First-principles data

With PET-OMat-S (machine-learned potential), we obtain for CaMnAsH in P4/nmm (at 5 GPa) a volume per atom of 14.3 Å³ per atom. With PBEsol, we obtain for Ag2MnSnS4 in I-4 a B_0 of 63 GPa. With r2SCAN, we obtain for Zr3Cr2C2N3 in R3m a magnetic moment of 0.51 μB per atom. Calculations on C10H12N4O5Te in P1 with HSE06+D3 yield a theoretical min. direct gap of 3.857 eV and a harmonic mean of the directional hole effective masses of 4.521 m0. With r2SCAN, we obtain for K4LiCuAsP in Cm a volume per atom of 28.0 Å³ per atom. With r2SCAN+rVV10, we obtain for RhNi7 in Fm-3m a magnetic moment of 0.76 μB per atom. Calculations on ordered TaGa0.75Al0.25 in Pmm2 with HSE06 yield a volume per atom of 16.3 Å³ per atom. With DD-PBE0, we obtain for CdBH5 in C2/c a theoretical min. direct gap of 4.369 eV. With MACE-MPA-0 (machine-learned potential), we obtain for Pb2MgSbBi in Cmc21 (on the lattice of Ca2MgSbBi) a B_0 of 33 GPa. With SevenNet-0 (machine-learned potential), we obtain for Ti2MoTe6 in C2/m (remark: doubtful: it includes the strain energy of another functional's geometry) a formation energy per atom of -0.60 eV/atom. With r2SCAN, we obtain for CaIrO3-type MgGeO3 (at 2 GPa) an electron effective mass m* of 0.32 m0. Calculations on ordered AlAs0.375Sb0.625 in R3m with MACE-MPA-0 (machine-learned potential) (remark: without LO-TO splitting) yield a maximum zone-center phonon frequency (no LO-TO splitting) of 332 cm^-1.